## isolated neutral B–O diatomic system, lowest electronic state found, classical scattering by the repulsive part of the potential, by centre-of-mass energy
scalar-relativistic ωB97M-V results
remark: not checked against measurements
σMT(E = 100 eV): 1.13 Å²
σMT(E = 300 eV): 0.562 Å²
σMT(E = 1000 eV): 0.195 Å²
σMT(E = 3000 eV): 0.0629 Å²

## isolated neutral Br–Ba diatomic system, lowest electronic state found, classical scattering by the repulsive part of the potential, by centre-of-mass energy
scalar-relativistic MP2 results
remark: not checked against measurements; less sure, as one determinant describes the pair poorly
σMT(E = 100 eV): 5.78 Å²
σMT(E = 300 eV): 3.48 Å²
σMT(E = 1000 eV): 1.85 Å²
σMT(E = 3000 eV): 0.966 Å²

## isolated neutral Ti–W diatomic system, lowest electronic state found, classical scattering by the repulsive part of the potential, by centre-of-mass energy
scalar-relativistic LDA results
remark: not checked against measurements
σMT(E = 100 eV): 3.82 Å²
σMT(E = 300 eV): 2.55 Å²
σMT(E = 1000 eV): 1.47 Å²
σMT(E = 3000 eV): 0.793 Å²

## an isolated pair of neutral Cr and Zn atoms, lowest electronic state found, classical scattering by the repulsive part of the potential, by centre-of-mass energy
scalar-relativistic PBE0 results
remark: not checked against measurements
σMT(E = 100 eV): 3.51 Å²
σMT(E = 300 eV): 2.07 Å²
σMT(E = 1000 eV): 1.07 Å²
σMT(E = 3000 eV): 0.562 Å²

## isolated neutral Cr–Rh diatomic system, lowest electronic state found, classical scattering by the repulsive part of the potential, by centre-of-mass energy
scalar-relativistic LDA results
remark: not checked against measurements
σMT(E = 100 eV): 3.61 Å²
σMT(E = 300 eV): 2.36 Å²
σMT(E = 1000 eV): 1.36 Å²
σMT(E = 3000 eV): 0.714 Å²

## isolated neutral He–Bi diatomic system, lowest electronic state found, classical scattering by the repulsive part of the potential, by centre-of-mass energy
scalar-relativistic MP2 results
remark: not checked against measurements
σMT(E = 100 eV): 2.02 Å²
σMT(E = 300 eV): 1.03 Å²
σMT(E = 1000 eV): 0.436 Å²
σMT(E = 3000 eV): 0.172 Å²

## isolated neutral Se–Ru diatomic system, lowest electronic state found, classical scattering by the repulsive part of the potential, by centre-of-mass energy
scalar-relativistic MP2 results
remark: not checked against measurements; far from CCSD(T), as second order isn't enough
σMT(E = 100 eV): 4.40 Å²
σMT(E = 300 eV): 2.88 Å²
σMT(E = 1000 eV): 1.56 Å²
σMT(E = 3000 eV): 0.829 Å²

## homonuclear pair of neutral copper atoms in isolation, lowest electronic state found, classical scattering by the repulsive part of the potential, by centre-of-mass energy
scalar-relativistic r2SCAN results
remark: not checked against measurements
σMT(E = 100 eV): 3.45 Å²
σMT(E = 300 eV): 2.17 Å²
σMT(E = 1000 eV): 1.14 Å²
σMT(E = 3000 eV): 0.589 Å²

## an isolated pair of neutral Sn and I atoms, lowest electronic state found, classical scattering by the repulsive part of the potential, by centre-of-mass energy
scalar-relativistic ωB97M-V results
remark: not checked against measurements
σMT(E = 100 eV): 5.83 Å²
σMT(E = 300 eV): 3.73 Å²
σMT(E = 1000 eV): 2.12 Å²
σMT(E = 3000 eV): 1.13 Å²

## an isolated pair of neutral Cl and Ti atoms, lowest electronic state found, classical scattering by the repulsive part of the potential, by centre-of-mass energy
scalar-relativistic CCSD(T) results
remark: not checked against measurements; less sure, as one determinant describes the pair poorly
σMT(E = 100 eV): 3.30 Å²
σMT(E = 300 eV): 1.94 Å²
σMT(E = 1000 eV): 0.917 Å²
σMT(E = 3000 eV): 0.406 Å²

## an isolated pair of neutral Be and Nb atoms, lowest electronic state found, classical scattering by the repulsive part of the potential, by centre-of-mass energy
scalar-relativistic MP2 results
remark: not checked against measurements
σMT(E = 100 eV): 2.22 Å²
σMT(E = 300 eV): 1.20 Å²
σMT(E = 1000 eV): 0.529 Å²
σMT(E = 3000 eV): 0.212 Å²

## isolated neutral Al–Sc diatomic system, lowest electronic state found, classical scattering by the repulsive part of the potential, by centre-of-mass energy
scalar-relativistic CCSD(T) results
remark: not checked against measurements
σMT(E = 100 eV): 3.26 Å²
σMT(E = 300 eV): 1.75 Å²
σMT(E = 1000 eV): 0.760 Å²
σMT(E = 3000 eV): 0.333 Å²

## isolated neutral Y–Cd diatomic system, lowest electronic state found, classical scattering by the repulsive part of the potential, by centre-of-mass energy
scalar-relativistic PBE0 results
remark: not checked against measurements
σMT(E = 100 eV): 5.06 Å²
σMT(E = 300 eV): 3.17 Å²
σMT(E = 1000 eV): 1.80 Å²
σMT(E = 3000 eV): 0.954 Å²

## isolated neutral Mg–Cu diatomic system, lowest electronic state found, classical scattering by the repulsive part of the potential, by centre-of-mass energy
scalar-relativistic ωB97M-V results
remark: not checked against measurements
σMT(E = 100 eV): 2.82 Å²
σMT(E = 300 eV): 1.68 Å²
σMT(E = 1000 eV): 0.801 Å²
σMT(E = 3000 eV): 0.367 Å²

## an isolated pair of neutral Y and Xe atoms, lowest electronic state found, classical scattering by the repulsive part of the potential, by centre-of-mass energy
scalar-relativistic Hartree-Fock results
remark: not checked against measurements
σMT(E = 100 eV): 6.26 Å²
σMT(E = 300 eV): 3.70 Å²
σMT(E = 1000 eV): 1.93 Å²
σMT(E = 3000 eV): 1.02 Å²

## isolated neutral Mn–Rh diatomic system, lowest electronic state found, classical scattering by the repulsive part of the potential, by centre-of-mass energy
scalar-relativistic MP2 results
remark: not checked against measurements; less sure, as one determinant describes the pair poorly; far from CCSD(T), as second order isn't enough
σMT(E = 100 eV): 3.64 Å²
σMT(E = 300 eV): 2.38 Å²
σMT(E = 1000 eV): 1.37 Å²
σMT(E = 3000 eV): 0.728 Å²

## isolated neutral N–Bi diatomic system, lowest electronic state found, classical scattering by the repulsive part of the potential, by centre-of-mass energy
scalar-relativistic CCSD(T) results
remark: not checked against measurements
σMT(E = 100 eV): 3.33 Å²
σMT(E = 300 eV): 1.97 Å²
σMT(E = 1000 eV): 0.983 Å²
σMT(E = 3000 eV): 0.461 Å²

## an isolated pair of neutral As and Xe atoms, lowest electronic state found, classical scattering by the repulsive part of the potential, by centre-of-mass energy
scalar-relativistic Hartree-Fock results
remark: not checked against measurements
σMT(E = 100 eV): 5.33 Å²
σMT(E = 300 eV): 3.22 Å²
σMT(E = 1000 eV): 1.76 Å²
σMT(E = 3000 eV): 0.914 Å²

## isolated neutral Sb–Ba diatomic system, lowest electronic state found, classical scattering by the repulsive part of the potential, by centre-of-mass energy
scalar-relativistic ωB97M-V results
remark: not checked against measurements
σMT(E = 100 eV): 6.35 Å²
σMT(E = 300 eV): 3.91 Å²
σMT(E = 1000 eV): 2.16 Å²
σMT(E = 3000 eV): 1.14 Å²

## an isolated pair of neutral Al and In atoms, lowest electronic state found, classical scattering by the repulsive part of the potential, by centre-of-mass energy
scalar-relativistic LDA results
remark: not checked against measurements
σMT(E = 100 eV): 3.74 Å²
σMT(E = 300 eV): 2.29 Å²
σMT(E = 1000 eV): 1.15 Å²
σMT(E = 3000 eV): 0.548 Å²

## isolated neutral Cl–Tl diatomic system, lowest electronic state found, classical scattering by the repulsive part of the potential, by centre-of-mass energy
scalar-relativistic ωB97M-V results
remark: not checked against measurements
σMT(E = 100 eV): 4.51 Å²
σMT(E = 300 eV): 2.77 Å²
σMT(E = 1000 eV): 1.50 Å²
σMT(E = 3000 eV): 0.769 Å²

## isolated neutral K–Hg diatomic system, lowest electronic state found, classical scattering by the repulsive part of the potential, by centre-of-mass energy
scalar-relativistic CCSD(T) results
remark: not checked against measurements; less sure, as one determinant describes the pair poorly
σMT(E = 3000 eV): 0.805 Å²

## an isolated pair of neutral Li and Ca atoms, lowest electronic state found, classical scattering by the repulsive part of the potential, by centre-of-mass energy
scalar-relativistic r2SCAN results
remark: not checked against measurements
σMT(E = 100 eV): 1.73 Å²
σMT(E = 300 eV): 0.763 Å²
σMT(E = 1000 eV): 0.288 Å²
σMT(E = 3000 eV): 0.0961 Å²

## an isolated pair of neutral Mn and Ga atoms, lowest electronic state found, classical scattering by the repulsive part of the potential, by centre-of-mass energy
scalar-relativistic LDA results
remark: not checked against measurements
σMT(E = 100 eV): 3.52 Å²
σMT(E = 300 eV): 2.15 Å²
σMT(E = 1000 eV): 1.11 Å²
σMT(E = 3000 eV): 0.576 Å²

## isolated neutral Cl–Ag diatomic system, lowest electronic state found, classical scattering by the repulsive part of the potential, by centre-of-mass energy
scalar-relativistic r2SCAN results
remark: not checked against measurements
σMT(E = 100 eV): 3.82 Å²
σMT(E = 300 eV): 2.38 Å²
σMT(E = 1000 eV): 1.29 Å²
σMT(E = 3000 eV): 0.627 Å²

## isolated neutral Tc–La diatomic system, lowest electronic state found, classical scattering by the repulsive part of the potential, by centre-of-mass energy
scalar-relativistic CCSD(T) results
remark: not checked against measurements; less sure, as one determinant describes the pair poorly
σMT(E = 1000 eV): 1.97 Å²
σMT(E = 3000 eV): 1.07 Å²

## isolated neutral S–Ta diatomic system, lowest electronic state found, classical scattering by the repulsive part of the potential, by centre-of-mass energy
scalar-relativistic CCSD(T) results
remark: not checked against measurements; less sure, as one determinant describes the pair poorly
σMT(E = 100 eV): 4.04 Å²
σMT(E = 300 eV): 2.50 Å²
σMT(E = 1000 eV): 1.32 Å²

## isolated neutral F–Sb diatomic system, lowest electronic state found, classical scattering by the repulsive part of the potential, by centre-of-mass energy
scalar-relativistic Hartree-Fock results
remark: not checked against measurements
σMT(E = 100 eV): 3.29 Å²
σMT(E = 300 eV): 1.98 Å²
σMT(E = 1000 eV): 0.963 Å²
σMT(E = 3000 eV): 0.446 Å²

## isolated neutral Ar–Te diatomic system, lowest electronic state found, classical scattering by the repulsive part of the potential, by centre-of-mass energy
scalar-relativistic PBE0 results
remark: not checked against measurements
σMT(E = 100 eV): 4.77 Å²
σMT(E = 300 eV): 2.83 Å²
σMT(E = 1000 eV): 1.42 Å²
σMT(E = 3000 eV): 0.687 Å²

## isolated neutral Br–Hf diatomic system, lowest electronic state found, classical scattering by the repulsive part of the potential, by centre-of-mass energy
scalar-relativistic LDA results
remark: not checked against measurements
σMT(E = 100 eV): 4.86 Å²
σMT(E = 300 eV): 3.09 Å²
σMT(E = 1000 eV): 1.73 Å²
σMT(E = 3000 eV): 0.967 Å²

## an isolated pair of neutral Be and Sn atoms, lowest electronic state found, classical scattering by the repulsive part of the potential, by centre-of-mass energy
scalar-relativistic ωB97M-V results
remark: not checked against measurements
σMT(E = 100 eV): 2.49 Å²
σMT(E = 300 eV): 1.36 Å²
σMT(E = 1000 eV): 0.592 Å²
σMT(E = 3000 eV): 0.245 Å²

## isolated neutral Li–Os diatomic system, lowest electronic state found, classical scattering by the repulsive part of the potential, by centre-of-mass energy
scalar-relativistic MP2 results
remark: not checked against measurements
σMT(E = 100 eV): 2.05 Å²
σMT(E = 300 eV): 1.14 Å²
σMT(E = 1000 eV): 0.522 Å²
σMT(E = 3000 eV): 0.222 Å²